DFT results

Within DFT-PBEsol, LaYSeS in R3m is found to have a bulk modulus K of 87 GPa.
Within DFT-PBEsol, ZrCoGe in P4/nmm is found to have a bulk modulus K of 166 GPa.
TaGeAs in I4mm was studied in PET-OMat-S (machine-learned potential), where its bulk modulus K equals 138 GPa.
Within DFT-PBEsol, ZnIn2SnN4 in I-4 is found to have a bulk modulus K of 141 GPa.
Ge5C3 in R3m was studied in GFN1-xTB (tight binding), where its bulk modulus K equals 57 GPa.
La2H2Te2SeS in Pm was studied in hybrid DFT (HSE06), where its bulk modulus K equals 28 GPa.
Within SevenNet-l3i5 (machine-learned potential), Rb4H2O2BrCl in Pm is found to have a bulk modulus K of 11 GPa.
Hf2ThO3I6 in Cm was studied in rVV10, where its bulk modulus K equals 47 GPa.